Q: What does r²SCAN+rVV10 give for Ta$_{3}$RhBa$_{3}$RbCsO$_{13}$ (space group Cmcm)?
A: The bulk modulus B$_{0}$ is 112 GPa.

Q: What does DFT (r2SCAN) give for Ni2Cu2Zn3Sn (space group Pn-3m)?
A: The bulk modulus B$_{0}$ is 143 GPa.

Task: estimate the DFT (PBEsol) result for calcium magnesium molybdenum oxide (Ca$_{2}$MgMoO$_{6}$) (space group P2$_{1}$/c).
Answer: bulk modulus B$_{0}$ 144 GPa

Q: What does DFT (r2SCAN) give for silver copper aluminum sulfide (AgCuAl$_{2}$S$_{4}$) (space group I-4)?
A: The bulk modulus B$_{0}$ is 79 GPa.